Computed values

Crystal & Space group & System & Functional & Remark & Surface energy γ [J/m²] \\
\hline
Fe3PtNi2 & Cmmm & (100) surface, 5.5 Å film & SevenNet-0 (machine-learned potential) & - & 1.88 \\
ordered Ga0.2Al0.8P0.6Sb0.4 & R3m & (11-20) slab, 6.1 Å thick film & GGA-PBE & doubtful: it includes the strain energy of another functional's geometry & 0.62 \\
FeB-type hafnium monosilicide & - & (0 1 0) slab, 5.6 Å thick film & rev-vdW-DF2 & doubtful: it includes the strain energy of another functional's geometry & 2.12 \\
ordered In0.25Ga0.25Al0.5P & Cm & (0 1 0) slab, 3.9 Å thick film & r²SCAN & doubtful: it includes the strain energy of another functional's geometry & 0.72 \\